First-principles data

C7Hf4Zr3 in R3m, No. 160 / HSE06 / density of states within about 0.4 eV of the Fermi level 0.106 states/eV per atom
Ag8Cu in P-1 / PET-MAD-S 1.6 (machine-learned potential) / shear modulus (Hill average) 31.21 GPa / Young's modulus (Hill average) 83.97 GPa / Poisson's ratio (Hill average) 0.345 / longitudinal speed of sound in a polycrystal 3.601 km/s / transverse speed of sound in a polycrystal 1.752 km/s / elastic Debye temperature 228.8 K
GaRh6Sc5(001) in Immm, No. 71, 13.3 Å film / GAM / density of states within about 0.2 eV of the Fermi level 0.623 states/eV per atom
Ge3Ir4La2Zn in P-4m2, No. 115 / PBEsol / density of states within about 0.4 eV of the Fermi level 0.544 states/eV per atom
NSeTi3 in Cmcm, No. 63, substitutional S impurity at the Se site (S_Se), 1 in 6 / r²SCAN+SOC (remark: doubtful: it includes the strain energy of another functional's geometry) / substitution energy -0.79 eV
WB4 in P63/mmc, (10-10) surface, 5.1 Å film / HSE06 / calculated band gap 0.00 eV
BaGe3Te2Se2 in Pm / evGW0@r²SCAN / calculated band gap 0.47 eV
CuPZr4 in P4/mcc, No. 124, substitutional S impurity at the P site (S_P), 1 in 4 / r²SCAN / lattice constant a 6.472 Å / lattice constant c 5.400 Å / mean distance from the doped site to its 10 nearest neighbours 2.780 Å / change in volume per atom 0.021 %
BaGe2Ru2(010) in Fddd, No. 70, 13.1 Å film / r²SCAN+SOC / density of states within about 0.2 eV of the Fermi level 0.569 states/eV per atom
ordered Cd0.5Hg0.5S in Pna21, No. 33, substitutional Se impurity at the S site (Se_S) (site 2 of 2), 1 in 16 / MS0 (remark: doubtful: it includes the strain energy of another functional's geometry) / substitution energy 0.00 eV
In5Ga2AsSb6 in P1, neutral As-on-Ga antisite (next to 4 Sb), 28-atom cell, from the pure elements / HSE06 (remark: doubtful: it includes the strain energy of another functional's geometry) / formation energy 1.62 eV
Ag4Ca5Zn(101) in P4/mmm, No. 123, 3.6 Å film / LDA (remark: doubtful: it includes the strain energy of another functional's geometry) / surface energy 0.90 J/m²